compound, space group, system, functional, remark, result
gas-phase reaction TaCl4(NHEt) → TaCl4 + NHEt, -, -, a collision-limit estimate on PBE0-D3(BJ), not checked against measurements, log10 of an upper bound on the high-pressure rate constant in s⁻¹ (200 °C) -16.1; log10 of an upper bound on the high-pressure rate constant in s⁻¹ (300 °C) -9.9; log10 of an upper bound on the high-pressure rate constant in s⁻¹ (400 °C) -5.6
surface reaction CCHCH2CHCCCH2CO_ads → CH2CCCHCH2CHC_ads + CO_ads over Ir(111), -, -, RPBE//rev-vdW-DF2, -, activation barrier from the adsorbed reactant 0.78 eV
non-crystalline In–Ga–Zn oxide with [In]:[Ga]:[Zn] = 3:2:1, -, "In atom (bonded to 6 O; 3.80 Å from the defect) at interstitial H (charge +1; as a hydroxyl; nearest metals Ga at 2.4 Å, In at 2.6 Å, Zn at 2.6 Å, Ga at 2.8 Å and In at 3.1 Å)", r²SCAN, "such values missed their lab check, which had only other elements; a learned potential made the glass", quadrupole coupling C_Q of ¹¹⁵In -257 MHz; field-gradient asymmetry η 0.85
zirconium rhodium phosphide (ZrRhP), Pnma, "r2SCAN-relaxed structure, b < a < c", r2SCAN+SOC, "its Fermi surface is small, so slight doping could change this greatly", ballistic conductance per area (across the (111) plane) 0.0440 ×10¹⁵ S/m²
BaTiO3, P4mm, "tetragonal perovskite structure, in tension along [001], other stresses relaxed", HSE06 on r2SCAN geometries, "the same calculation in r2SCAN missed its lab check; in r2SCAN the structure is unstable, or nearly so, even before it's strained; another distortion may set in much earlier; the structure may change to another form before the highest stress; the functionals may not fail in the same way; earlier instabilities weren't tested", ideal tensile strength (estimated at r2SCAN's peak strain) 17.7 GPa
surface obtained by adsorbing 6.2 HF per nm² on the bare (111) face of bixbyite-structured Y2O3, -, simulation cell with a 1.94 nm² cross-section parallel to the surface, r2SCAN+rVV10, "a rebuilt layer, which a real surface needn't reach", mean Bader charge (added F bonded to 3 Y) -0.85 e; mean F-Y bond length (added F bonded to 3 Y) 2.405 Å
one added water molecule (whole or as two hydroxyls) in amorphous In-Ga-Zn oxide (In:Ga:Zn = 4:1:1), -, "at a site beside a void where it rests at charge 0 as two hydroxyls, with O bonded to Zn at 2.08 Å, In at 2.26 Å, In at 2.26 Å, and O bonded to In at 2.09 Å, In at 2.17 Å, Fermi level at the conduction band minimum, against water vapour", HSE06 (relaxed in HSE06), "a learned potential made the glass; not checked against measurements, and a related check on crystals missed; without dispersion; one site in one model", formation energy (charge 0) -0.78 eV
reaction Mo((CH3)3CN)Cl* → Mo((CH3)3CN)* + Cl* on Mo(110), -, -, harmonic transition-state theory on rev-vdW-DF2, this method missed its lab check on barriers, log10 of the forward rate constant in s⁻¹ (200 °C) 8.9; log10 of the forward rate constant in s⁻¹ (300 °C) 9.5; log10 of the forward rate constant in s⁻¹ (400 °C) 10.0